Crystal & Symmetry & System & Theory & Remark & Result \\
\hline
tetragonal rutile SnO2 & - & shear strain of +1.5% between the [001] and [110] directions & SOGGA & - & strain energy per atom 0.768 meV/atom; shear component of the stress tensor 1.339 GPa \\
Sc6AlGaSi4 & C2/m & +1.6% biaxial strain in the (001) plane & PET-OMAD-S (machine-learned potential) & - & strain energy per atom 6.434 meV/atom; average in-plane normal stress (+ tensile, − compressive) 3.408 GPa \\
AlGa3N4 & P-43m & +0.8% [001] uniaxial strain & GFN1-xTB (tight binding) & - & strain energy per atom 0.252 meV/atom; uniaxial stress σ (positive in tension) 0.784 GPa \\
TiCr2 & Fd-3m & +1% uniaxial strain along [111], other dimensions held & PET-OMat-S (machine-learned potential) & - & strain energy per atom 1.152 meV/atom; uniaxial stress σ (positive in tension) 2.756 GPa \\
Pt2Si & I4/mmm & biaxially strained by -1.2% in the (100) plane & PET-OMAD-S (machine-learned potential) & doubtful & strain energy per atom 3.403 meV/atom; average in-plane normal stress (+ tensile, − compressive) -3.054 GPa \\
Mg5S2Te3 & I-4m2 & +3.6% shear strain between [110] and [001] & BLYP & - & strain energy per atom 2.698 meV/atom; shear component of the stress tensor 0.789 GPa \\
AlLaSeS & Pm & biaxially strained by +0.8% in the (001) plane & PET-OMAD-S (machine-learned potential) & - & strain energy per atom 0.968 meV/atom; average in-plane normal stress (+ tensile, − compressive) 0.821 GPa \\
Sc3K3Se2STe3 & Cm & +1.6% strain along [100], no Poisson relaxation & PET-OMat-S (machine-learned potential) & - & strain energy per atom 1.514 meV/atom; uniaxial stress σ (positive in tension) 1.031 GPa \\